* SrOBr [C2/m], at the lattice parameters of CaOBr: r²SCAN+D3(BJ) lowest q = 0 optical phonon frequency ν_opt (minus sign if imaginary) 62.45 cm^-1
* IrPtCuAl [F-43m]: PBEsol lowest q = 0 optical phonon frequency ν_opt (minus sign if imaginary) 138.4 cm^-1, electron-phonon coupling strength λ 0.150, electron mean free path at 300 K 22.64 nm
* SrSnSe2 [Cm]: PET-MAD-S 1.6 (machine-learned potential) lowest q = 0 optical phonon frequency ν_opt (minus sign if imaginary) -42.76 cm^-1
* sulphur dioxide (SO2) [P2_12_12_1], sheared by +3% between the [001] and [010] axes: r²SCAN+D3(BJ) lowest q = 0 optical phonon frequency ν_opt (minus sign if imaginary) 53.95 cm^-1
* Cd2Mg3ZnO6 [P1]: r2SCAN lowest q = 0 optical phonon frequency ν_opt (minus sign if imaginary) 76.04 cm^-1, average ε∞ 3.779, mean long-wavelength refractive index 1.944
* fluorite-type AuIn2, ε_[111] = -0.8%, uniaxial: PET-OMAD-S (machine-learned potential) lowest q = 0 optical phonon frequency ν_opt (minus sign if imaginary) 115.7 cm^-1
* ordered In0.4Ga0.6Sb [Imm2]: PET-OMat-S (machine-learned potential) lowest q = 0 optical phonon frequency ν_opt (minus sign if imaginary) 36.02 cm^-1, lattice thermal conductivity at 300 K, averaged over x, y and z 8.163 W/(m K), κl,avg (300 K, no isotope scattering) 8.215 W/(m K)
* In5AlSb6 [P3m1]: PBEsol lowest q = 0 optical phonon frequency ν_opt (minus sign if imaginary) 22.22 cm^-1, lattice thermal conductivity at 300 K, averaged over x, y and z 8.014 W/(m K), in-plane (⊥ c) lattice thermal conductivity at 300 K 8.993 W/(m K), κl,avg (300 K, no isotope scattering) 8.050 W/(m K)
* tungsten(VI) dichloride dioxide (WO2Cl2) [Pmc2_1], -3% (100) biaxial strain, out-of-plane dimension fixed: r²SCAN+rVV10 lowest q = 0 optical phonon frequency ν_opt (minus sign if imaginary) 38.50 cm^-1
* L12 TiPt3, ε_[111] = -1%, uniaxial: PET-OMat-S (machine-learned potential) lowest q = 0 optical phonon frequency ν_opt (minus sign if imaginary) 100.3 cm^-1
* TaWTiRu [F-43m], at the lattice parameters of TaWMoRu: LDA lowest q = 0 optical phonon frequency ν_opt (minus sign if imaginary) 157.9 cm^-1
* TlBiSTe [R3m], on the lattice of KBiSTe: r2SCAN lowest q = 0 optical phonon frequency ν_opt (minus sign if imaginary) 38.35 cm^-1
* SeO2 [P42/mbc]: SevenNet-0+D3(BJ) (machine-learned potential) lowest q = 0 optical phonon frequency ν_opt (minus sign if imaginary) -36.93 cm^-1
* Cs2SrMg2S4 [C2/m]: r2SCAN lowest q = 0 optical phonon frequency ν_opt (minus sign if imaginary) 38.97 cm^-1, average ε∞ 3.627, mean long-wavelength refractive index 1.905
* Ir2CuAgAl4 [C222]: HSE06 lowest q = 0 optical phonon frequency ν_opt (minus sign if imaginary) 94.53 cm^-1
* rutile stannic oxide [P4_2/mnm], under 4.5 GPa pressure: HSE06 lowest q = 0 optical phonon frequency ν_opt (minus sign if imaginary) 112.6 cm^-1